1. ScPdCu [I4mm]: optPBE-vdW volume 16.4 Å³/atom